formula, symmetry, method, remark, result
YF3, Cmcm, r2SCAN meta-GGA, -, max. phonon frequency 506 1/cm; highest long-wavelength LO phonon frequency ωLO 506 1/cm; phonon band center 278 1/cm; Debye characteristic temperature from the first moment of the phonon spectrum 533 K; width of the widest forbidden frequency range between phonon bands 9 1/cm; phonon zero-point energy EZP 51.7 meV per atom
AgAuF6, P312, r2SCAN meta-GGA, -, max. phonon frequency 595 1/cm; highest long-wavelength LO phonon frequency ωLO 595 1/cm; phonon band center 249 1/cm; Debye characteristic temperature from the first moment of the phonon spectrum 478 K; width of the widest forbidden frequency range between phonon bands 174 1/cm; phonon zero-point energy EZP 46.4 meV per atom
Ga5P3Se2S, Pmm2, r2SCAN meta-GGA, -, max. phonon frequency 420 1/cm; highest long-wavelength LO phonon frequency ωLO 420 1/cm; phonon band center 219 1/cm; Debye characteristic temperature from the first moment of the phonon spectrum 420 K; width of the widest forbidden frequency range between phonon bands 71 1/cm; phonon zero-point energy EZP 40.7 meV per atom
MnOF, P41212, r²SCAN+U, "may be too low, without LO-TO splitting", max. phonon frequency 668 1/cm
Am2Ge2O7, Fd-3m, r2SCAN meta-GGA, -, max. phonon frequency 709 1/cm; phonon band center 348 1/cm; Debye characteristic temperature from the first moment of the phonon spectrum 667 K; width of the widest forbidden frequency range between phonon bands 0 1/cm; phonon zero-point energy EZP 64.6 meV per atom; constant-volume specific heat capacity at 298 K 0.286 kJ/(kg K)
NpPS4, I41/acd, r2SCAN meta-GGA, -, max. phonon frequency 591 1/cm; phonon band center 243 1/cm; Debye characteristic temperature from the first moment of the phonon spectrum 467 K; width of the widest forbidden frequency range between phonon bands 126 1/cm; phonon zero-point energy EZP 45.3 meV per atom; constant-volume specific heat capacity at 298 K 0.326 kJ/(kg K)
CaAg6F12, P1, r2SCAN meta-GGA, "may be too low, without LO-TO splitting", max. phonon frequency 493 1/cm
Bi2CoSnO6, P21/c, r²SCAN+U, -, max. phonon frequency 609 1/cm; phonon band center 279 1/cm; Debye characteristic temperature from the first moment of the phonon spectrum 536 K; width of the widest forbidden frequency range between phonon bands 0 1/cm; phonon zero-point energy EZP 52.0 meV per atom; constant-volume specific heat capacity at 298 K 0.301 kJ/(kg K)
Y6PtO12, R-3, r2SCAN meta-GGA, "may be too low, without LO-TO splitting", max. phonon frequency 661 1/cm
NaYS2, R-3m, r2SCAN meta-GGA, -, max. phonon frequency 333 1/cm; highest long-wavelength LO phonon frequency ωLO 333 1/cm; phonon band center 187 1/cm; Debye characteristic temperature from the first moment of the phonon spectrum 359 K; width of the widest forbidden frequency range between phonon bands 0 1/cm; phonon zero-point energy EZP 34.8 meV per atom
Ag2SnSiTe4, Fmm2, r²SCAN+rVV10, -, max. phonon frequency 375 1/cm; highest long-wavelength LO phonon frequency ωLO 363 1/cm; phonon band center 119 1/cm; Debye characteristic temperature from the first moment of the phonon spectrum 227 K; width of the widest forbidden frequency range between phonon bands 157 1/cm; phonon zero-point energy EZP 22.0 meV per atom
AlMoO(PO4)2, P4/ncc, r²SCAN+U, -, max. phonon frequency 1268 1/cm; phonon band center 518 1/cm; Debye characteristic temperature from the first moment of the phonon spectrum 994 K; width of the widest forbidden frequency range between phonon bands 236 1/cm; phonon zero-point energy EZP 96.4 meV per atom; constant-volume specific heat capacity at 298 K 0.620 kJ/(kg K)
BaRu2O8, C2/m, r2SCAN meta-GGA, "may be too low, without LO-TO splitting", max. phonon frequency 933 1/cm
LiCl·H2O, Cmcm, r2SCAN meta-GGA, -, max. phonon frequency 3569 1/cm; highest long-wavelength LO phonon frequency ωLO 3569 1/cm; phonon band center 828 1/cm; Debye characteristic temperature from the first moment of the phonon spectrum 1589 K; width of the widest forbidden frequency range between phonon bands 1775 1/cm; phonon zero-point energy EZP 154.0 meV per atom
NaNd2RuO6, P21/c, r2SCAN meta-GGA, -, max. phonon frequency 685 1/cm; phonon band center 325 1/cm; Debye characteristic temperature from the first moment of the phonon spectrum 623 K; width of the widest forbidden frequency range between phonon bands 21 1/cm; phonon zero-point energy EZP 60.4 meV per atom; constant-volume specific heat capacity at 298 K 0.390 kJ/(kg K)
orthorhombic YFeO3, Pnma, r²SCAN+U, -, max. phonon frequency 651 1/cm; phonon band center 335 1/cm; Debye characteristic temperature from the first moment of the phonon spectrum 643 K; width of the widest forbidden frequency range between phonon bands 40 1/cm; phonon zero-point energy EZP 62.4 meV per atom; constant-volume specific heat capacity at 298 K 0.512 kJ/(kg K)
Mn3Ga2O8, C2/m, r²SCAN+U, -, max. phonon frequency 797 1/cm; highest long-wavelength LO phonon frequency ωLO 797 1/cm; phonon band center 399 1/cm; Debye characteristic temperature from the first moment of the phonon spectrum 766 K; width of the widest forbidden frequency range between phonon bands 13 1/cm; phonon zero-point energy EZP 74.2 meV per atom
clathrate-I Ba4Au3Si20, -, r2SCAN meta-GGA, -, max. phonon frequency 429 1/cm; phonon band center 238 1/cm; Debye characteristic temperature from the first moment of the phonon spectrum 456 K; width of the widest forbidden frequency range between phonon bands 20 1/cm; phonon zero-point energy EZP 44.2 meV per atom; constant-volume specific heat capacity at 298 K 0.347 kJ/(kg K)
BaVF6, P-1, r²SCAN+U, -, max. phonon frequency 703 1/cm; highest long-wavelength LO phonon frequency ωLO 703 1/cm; phonon band center 268 1/cm; Debye characteristic temperature from the first moment of the phonon spectrum 514 K; width of the widest forbidden frequency range between phonon bands 52 1/cm; phonon zero-point energy EZP 49.8 meV per atom
FeV2O4, I41/a, r²SCAN+U, -, max. phonon frequency 668 1/cm; phonon band center 364 1/cm; Debye characteristic temperature from the first moment of the phonon spectrum 698 K; width of the widest forbidden frequency range between phonon bands 0 1/cm; phonon zero-point energy EZP 67.7 meV per atom; constant-volume specific heat capacity at 298 K 0.600 kJ/(kg K)
EuZn2Ge2, P4/nmm, r2SCAN meta-GGA, -, max. phonon frequency 247 1/cm; phonon band center 129 1/cm; Debye characteristic temperature from the first moment of the phonon spectrum 248 K; width of the widest forbidden frequency range between phonon bands 41 1/cm; phonon zero-point energy EZP 24.1 meV per atom; constant-volume specific heat capacity at 298 K 0.281 kJ/(kg K)
BaCaMg2Si2, P-3m1, r2SCAN meta-GGA, -, max. phonon frequency 316 1/cm; phonon band center 180 1/cm; Debye characteristic temperature from the first moment of the phonon spectrum 345 K; width of the widest forbidden frequency range between phonon bands 0 1/cm; phonon zero-point energy EZP 33.4 meV per atom; constant-volume specific heat capacity at 298 K 0.493 kJ/(kg K)
ZnGa2TeSe3, P1, r²SCAN+rVV10, -, max. phonon frequency 268 1/cm; highest long-wavelength LO phonon frequency ωLO 268 1/cm; phonon band center 152 1/cm; Debye characteristic temperature from the first moment of the phonon spectrum 292 K; width of the widest forbidden frequency range between phonon bands 0 1/cm; phonon zero-point energy EZP 28.3 meV per atom
Y(SeO3)F, P21/m, r2SCAN meta-GGA, -, max. phonon frequency 904 1/cm; highest long-wavelength LO phonon frequency ωLO 904 1/cm; phonon band center 326 1/cm; Debye characteristic temperature from the first moment of the phonon spectrum 625 K; width of the widest forbidden frequency range between phonon bands 108 1/cm; phonon zero-point energy EZP 60.6 meV per atom
Ba3NbP3O, Pnma, r²SCAN+rVV10, -, max. phonon frequency 673 1/cm; highest long-wavelength LO phonon frequency ωLO 673 1/cm; phonon band center 195 1/cm; Debye characteristic temperature from the first moment of the phonon spectrum 374 K; width of the widest forbidden frequency range between phonon bands 211 1/cm; phonon zero-point energy EZP 36.2 meV per atom
ordered AlSb0.125As0.875, F-43m, r2SCAN meta-GGA, -, max. phonon frequency 394 1/cm; phonon band center 233 1/cm; Debye characteristic temperature from the first moment of the phonon spectrum 448 K; width of the widest forbidden frequency range between phonon bands 101 1/cm; phonon zero-point energy EZP 43.4 meV per atom; constant-volume specific heat capacity at 298 K 0.409 kJ/(kg K)
Bi6ZrO12, R-3, r2SCAN meta-GGA, "has imaginary modes; may be too low, without LO-TO splitting", max. phonon frequency 672 1/cm
Ca2Zr3O8, C2/m, r2SCAN meta-GGA, -, max. phonon frequency 687 1/cm; highest long-wavelength LO phonon frequency ωLO 687 1/cm; phonon band center 344 1/cm; Debye characteristic temperature from the first moment of the phonon spectrum 659 K; width of the widest forbidden frequency range between phonon bands 0 1/cm; phonon zero-point energy EZP 63.9 meV per atom
Ca3FeN3, P63/m, r2SCAN meta-GGA, "may be too low, without LO-TO splitting", max. phonon frequency 742 1/cm
MoN2F4, P-1, r²SCAN+U+rVV10, -, max. phonon frequency 2414 1/cm
LiSr3TaO6, R-3c, r2SCAN meta-GGA, -, max. phonon frequency 754 1/cm; phonon band center 283 1/cm; Debye characteristic temperature from the first moment of the phonon spectrum 543 K; width of the widest forbidden frequency range between phonon bands 70 1/cm; phonon zero-point energy EZP 52.6 meV per atom; constant-volume specific heat capacity at 298 K 0.418 kJ/(kg K)
BaSnV2O8, P-3, r2SCAN meta-GGA, -, max. phonon frequency 981 1/cm; highest long-wavelength LO phonon frequency ωLO 980 1/cm; phonon band center 381 1/cm; Debye characteristic temperature from the first moment of the phonon spectrum 732 K; width of the widest forbidden frequency range between phonon bands 275 1/cm; phonon zero-point energy EZP 70.9 meV per atom